Computed values

- H interstitial in low-density amorphous InGaZnO4 (5.53 g/cm³), charge -1, with H bonded to In at 1.93 Å, In at 2.04 Å, and 2.60 Å from the nearest O: r²SCAN (remark: a learned potential made the glass; this method's wavenumbers just missed their lab check) highest H vibrational frequency in the harmonic approximation 1165 cm-1, Bader net charge on hydrogen -0.46 e
- H at an O vacancy site in amorphous In Zn oxide with In and Zn in the atomic ratio 5:1, charge +1, with H bonded to In at 1.78 Å, In at 2.29 Å, and 2.63 Å from the nearest O: r²SCAN (remark: a learned potential made the glass; this method's wavenumbers just missed their lab check) highest H vibrational frequency in the harmonic approximation 1547 cm-1, Bader net charge on hydrogen -0.44 e
- H at an interstitial site in amorphous In-Zn oxide (In:Zn = 1:1 at. ratio), charge -1, with H bonded to Zn at 1.67 Å, In at 1.84 Å, and 2.73 Å from the nearest O: r²SCAN (remark: a learned potential made the glass; this method's wavenumbers just missed their lab check) highest H vibrational frequency in the harmonic approximation 1746 cm-1, Bader net charge on hydrogen -0.44 e
- O vacancy occupied by a single H atom in amorphous In-Ga-Zn-O (In:Ga:Zn = 2:1:2), charge -1, with H bonded to In at 1.74 Å, and 2.67 Å from the nearest O: r²SCAN (remark: a learned potential made the glass; this method's wavenumbers just missed their lab check) highest H vibrational frequency in the harmonic approximation 1743 cm-1, Bader net charge on hydrogen -0.43 e
- H at an O vacancy site in amorphous In Zn oxide with In and Zn in the atomic ratio 1:2, charge +1, with H bonded to In at 1.90 Å, In at 1.94 Å, and 2.50 Å from the nearest O: r²SCAN (remark: a learned potential made the glass; this method's wavenumbers just missed their lab check) highest H vibrational frequency in the harmonic approximation 1532 cm-1, Bader net charge on hydrogen -0.47 e
- H at an O vacancy site in amorphous In Sn oxide with In and Sn in the atomic ratio 9:1, charge +1, with H bonded to In at 1.96 Å, In at 2.07 Å, In at 2.43 Å, and 2.63 Å from the nearest O: r²SCAN (remark: a learned potential made the glass; this method's wavenumbers just missed their lab check) highest H vibrational frequency in the harmonic approximation 1274 cm-1, Bader net charge on hydrogen -0.50 e
- hydrogen interstitial (H_i) in a-In-Ga-Zn-O with In:Ga:Zn = 1:1:2, charge -1, with H bonded to Ga at 1.56 Å, Zn at 1.93 Å, and 2.23 Å from the nearest O: r²SCAN (remark: a learned potential made the glass; this method's wavenumbers just missed their lab check) highest H vibrational frequency in the harmonic approximation 1903 cm-1, Bader net charge on hydrogen -0.42 e
- hydrogen interstitial (H_i) in a-In-Ga-Zn-O with In:Ga:Zn = 1:1:4, charge -1, with H bonded to Zn at 1.67 Å, In at 1.97 Å, and 2.64 Å from the nearest O: r²SCAN (remark: a learned potential made the glass; this method's wavenumbers just missed their lab check) highest H vibrational frequency in the harmonic approximation 1526 cm-1, Bader net charge on hydrogen -0.44 e
- H at an O vacancy site in amorphous In Ga oxide with In and Ga in the atomic ratio 1:2, charge +1, with H bonded to In at 1.90 Å, In at 1.98 Å, In at 2.45 Å, and 2.39 Å from the nearest O: r²SCAN (remark: a learned potential made the glass; this method's wavenumbers just missed their lab check) highest H vibrational frequency in the harmonic approximation 1449 cm-1, Bader net charge on hydrogen -0.46 e
- O vacancy occupied by a single H atom in amorphous In-Ga-Zn-O (In:Ga:Zn = 2:1:3), charge +1, with H bonded to Zn at 1.74 Å, In at 1.79 Å, and 2.54 Å from the nearest O: r²SCAN (remark: a learned potential made the glass; this method's wavenumbers just missed their lab check) highest H vibrational frequency in the harmonic approximation 1673 cm-1, Bader net charge on hydrogen -0.42 e
- interstitial H in amorphous In-Ga-Zn oxide (In:Ga:Zn = 2:2:1), charge -1, with H bonded to In at 1.92 Å, In at 1.98 Å, and 2.46 Å from the nearest O: r²SCAN (remark: a learned potential made the glass; this method's wavenumbers just missed their lab check) highest H vibrational frequency in the harmonic approximation 1186 cm-1, Bader net charge on hydrogen -0.44 e
- H at an interstitial site in amorphous Ga-Zn oxide (Ga:Zn = 1:1 at. ratio), charge -1, with H bonded to Ga at 1.57 Å, Ga at 2.18 Å, and 2.40 Å from the nearest O: r²SCAN (remark: a learned potential made the glass; this method's wavenumbers just missed their lab check) highest H vibrational frequency in the harmonic approximation 1892 cm-1, Bader net charge on hydrogen -0.45 e
- an O vacancy holding one H in amorphous In-Ga-Zn oxide (In:Ga:Zn = 4:2:3), charge +1, with H bonded to Ga at 1.64 Å, Ga at 1.98 Å, and 2.37 Å from the nearest O: r²SCAN (remark: a learned potential made the glass; this method's wavenumbers just missed their lab check) highest H vibrational frequency in the harmonic approximation 1663 cm-1, Bader net charge on hydrogen -0.48 e
- H at an interstitial site in amorphous Ga-Zn oxide (Ga:Zn = 1:2 at. ratio), charge -1, with H bonded to Ga at 1.59 Å, Zn at 1.74 Å, and 2.35 Å from the nearest O: r²SCAN (remark: a learned potential made the glass; this method's wavenumbers just missed their lab check) highest H vibrational frequency in the harmonic approximation 1804 cm-1, Bader net charge on hydrogen -0.41 e
- hydrogen interstitial (H_i) in a-In-Ga-Zn-O with In:Ga:Zn = 1:4:1, charge -1, with H bonded to Zn at 1.65 Å, Zn at 1.69 Å, and 2.41 Å from the nearest O: r²SCAN (remark: a learned potential made the glass; this method's wavenumbers just missed their lab check) highest H vibrational frequency in the harmonic approximation 1492 cm-1, Bader net charge on hydrogen -0.42 e
- H at an O vacancy site in amorphous Ga Zn oxide with Ga and Zn in the atomic ratio 1:5, charge +1, with H bonded to Ga at 1.59 Å, Zn at 1.74 Å, and 2.75 Å from the nearest O: r²SCAN (remark: a learned potential made the glass; this method's wavenumbers just missed their lab check) highest H vibrational frequency in the harmonic approximation 1920 cm-1, Bader net charge on hydrogen -0.42 e